Simulation summary

Formula & Symmetry & Case & Theory & Result & measured \\
\hline
Pb3ZrTi2O9 & Cmm2 & at 2.5 GPa & GGA-PBE & softest optical mode frequency at q = 0 (negative if unstable) 43.81 cm^-1 & - \\
C2 Si1 Zr1 & R3m & - & MACE-MPA-0+D3(BJ) (machine-learned potential) & volume 13 A^3/atom & - \\
Hf3 O8 Ti1 & Pmm2 & - & GGA-PBEsol & hole effective mass (harmonic mean over directions) 1.563 m0 & - \\
cubic SrTiO$_{3}$ & Pm$\bar{3}$m & - & GGA-PBEsol & E$_{form}$ -3.2 eV per atom & formation enthalpy = -398.9 kcal/mol \\
double perovskite LiSr$_{2}$ReO$_{6}$ & Fm$\bar{3}$m & under uniaxial strain of +3% in the [111] direction, other dimensions fixed & r2SCAN meta-GGA & strain energy 6.455 meV/atom; σ (uniaxial, tension positive) 5.485 GPa & - \\
TlGaS2 & P-6m2 & - & PBE+D3(BJ) & volume 25 A^3/atom & - \\
Ga8 S7 Se1 & P3m1 & under an applied pressure of 2 GPa & r2SCAN meta-GGA & calculated lowest direct band-gap energy E$_{dir}$ 2.094 eV & - \\
Ba1 Hf1 O6 Sr1 Ti1 & Pmm2 & -3% (001) biaxial strain & DFT-LDA & first-shell Hf bond distance (max.) 2.158 Å; lattice strain Δd/d$_{0}$ of the (001) planes 2.980 % & - \\